{"formula": "Ru6Si5Zn", "sg": "No. 71", "case": "(100) surface plane, top layer Ru6Si5Zn, then Ru6Si5Zn", "xc": "r2SCAN meta-GGA", "out-of-plane displacement of outer ruthenium atoms (positive away from the slab centre) [Å]": -0.06, "out-of-plane displacement of outer zinc atoms (positive away from the slab centre) [Å]": 0.27, "out-of-plane displacement of outer silicon atoms (positive away from the slab centre) [Å]": -0.03}
{"formula": "Sn4Sr", "sg": "No. 63", "case": "(010) surface plane, top layer 2 Sn, then Sr", "xc": "r2SCAN meta-GGA", "out-of-plane displacement of outer tin atoms (positive away from the slab centre) [Å]": -0.19}
{"formula": "Gd3Ir", "sg": "Pnma", "case": "(001) surface, ending in 2 Gd over Gd", "xc": "r2SCAN meta-GGA", "out-of-plane displacement of outer gadolinium atoms (positive away from the slab centre) [Å]": -0.12}
{"formula": "N2Ti5", "sg": "No. 15", "case": "(301) surface plane, top layer Ti, then Ti3N2", "xc": "r2SCAN meta-GGA", "out-of-plane displacement of outer titanium atoms (positive away from the slab centre) [Å]": -0.02}
{"formula": "AsMn2", "sg": "No. 129", "case": "(101) surface plane, top layer As, then Mn", "xc": "r2SCAN meta-GGA", "out-of-plane displacement of outer arsenic atoms (positive away from the slab centre) [Å]": -0.05}
{"formula": "BeTe2Zn", "sg": "No. 31", "case": "(100) surface plane, top layer BeTe2Zn, then BeTe2Zn", "xc": "r2SCAN+rVV10", "out-of-plane displacement of outer zinc atoms (positive away from the slab centre) [Å]": -0.40, "out-of-plane displacement of outer beryllium atoms (positive away from the slab centre) [Å]": -0.59}
{"formula": "GeNa2O5Ti", "sg": "No. 129", "case": "(101) surface plane, top layer half a plane of Na, then 2 O", "xc": "r2SCAN meta-GGA", "out-of-plane displacement of outer sodium atoms (positive away from the slab centre) [Å]": -0.32}
{"formula": "F6IrK2", "sg": "No. 164", "case": "(10-10) surface plane, top layer KF, then 2 F", "xc": "r2SCAN meta-GGA", "out-of-plane displacement of outer fluorine atoms (positive away from the slab centre) [Å]": -0.03, "out-of-plane displacement of outer potassium atoms (positive away from the slab centre) [Å]": -0.26}
{"formula": "Ba2CrO4", "sg": "No. 14", "case": "(011) surface plane, top layer O, then O and Ba", "xc": "r2SCAN+U", "out-of-plane displacement of outer oxygen atoms (positive away from the slab centre) [Å]": -0.19}
{"formula": "C6H3B3F9K3", "sg": "P-1", "case": "(001) surface, ending in F over F and B", "xc": "r2SCAN+rVV10", "out-of-plane displacement of outer fluorine atoms (positive away from the slab centre) [Å]": -0.09}
{"formula": "Bi6CaLa", "sg": "No. 123", "case": "(001) surface plane, top layer half a plane of CaBi, then 2 Bi", "xc": "r2SCAN+rVV10", "out-of-plane displacement of outer calcium atoms (positive away from the slab centre) [Å]": -0.65, "out-of-plane displacement of outer bismuth atoms (positive away from the slab centre) [Å]": -0.36}
{"formula": "CaO10V4", "sg": "No. 25", "case": "(010) surface plane, top layer half a plane of O, then VO", "xc": "r2SCAN meta-GGA", "out-of-plane displacement of outer oxygen atoms (positive away from the slab centre) [Å]": -0.23}